r2SCAN+rVV10 predicts that HfF4 adsorbed on α-cristobalite SiO2(101) with 4.9 single silanols per nm² (coverage 0.61 per nm², intact) (remark: this method missed its lab check) has an adsorbate binding energy Eb (more negative = stronger binding) of -1.69 eV.